Computed values

1. Cd2IP(11-20) surface [R3m, No. 160], 8.7 Å thin film: HSE06@PBE calculated band gap 2.1 eV
2. Ge3N8Zr3 [R3, No. 146], neutral V_N center (next to 1 Ge and 2 Zr), 28-atom supercell, elemental reference states: PET-OMat-S (machine-learned potential) formation energy E_f 2.1 eV
3. ordered In0.5Ga0.5AlSeS2 [Pm, No. 6]: PET-OMat-S (machine-learned potential) B0 25 GPa
4. GeS2Sb2Te2 [R3m, No. 160], nanosheet, 2L: DFT-r2SCAN (remark: doubtful: the gap is so narrow that the bands may be crossed or inverted) calculated smallest direct gap 0.047 eV
5. Co3Pt2Ni3 [P4mm], Zn substituting for Co (next to 4 Co, 4 Ni and 4 Pt), 16.7% Zn: DFT-r2SCAN lattice parameter along the a axis 3.641 angstrom, length of lattice vector c 7.327 angstrom, average distance from the impurity site to the 12 nearest atoms 2.619 angstrom, relative change in volume per atom 1.200 %
6. MoSi2-type AlAu2(001) surface, 17.4 Å thin film: EAM (force field) surface energy 1.4 J/m2
7. tetrataenite (FeNi), (110) surface plane, 3.5 Å thin film: RPBE net magnetization 1.8 Bohr magnetons per atom
8. Ge2SeSnTe2(11-20) surface [P3m1, No. 156], 4.1 Å thin film: DFT (LDA) calculated smallest direct gap 0.719 eV
9. molybdenum mononitride (MoN) [P3m1, No. 156]: DFT (LDA) DOS within ~0.4 eV of EF 0.527 states/eV per atom
10. trimolybdenum silicide (Mo3Si) [Fm-3m, No. 225], Al_Si center, 1 out of 8: DFT-r2SCAN substitution energy 0.1 eV
11. PbSbS2Br [C2/m], (100) surface, 6.8 Å film: DFT-PBEsol ionization potential 5.1 eV
12. Ge4O16Si2SnTi [Pmm2, No. 25]: MACE-MPA-0 (machine-learned potential) ΔEf -2.2 eV/atom